Simulation summary

| Compound | Symmetry | System | experiment | Functional | Remark | Result |
|---|---|---|---|---|---|---|
| C40 chromium disilicide | - | uniaxial strain ∥ [0001]: -3.6%, transverse dimensions constant | unstrained CrSi2 (P6222): smallest direct gap 0.67 eV (optical absorption) | PBE0-1/3 | - | calculated E_g^dir 2.935 eV |
| KAgH2 | C2/m | - | - | r²SCAN | - | E_f -0.09 eV/atom |
| CuSnY | P6₃mc, No. 186 | - | - | WC | - | DOS near E_F (about ±0.2 eV) 0.165 states/eV per atom |
| Ag₃Pt₅ | Amm2, No. 38 | - | - | r2SCAN+rVV10+SOC | doubtful | DOS near E_F (about ±0.2 eV) 0.715 states/eV per atom |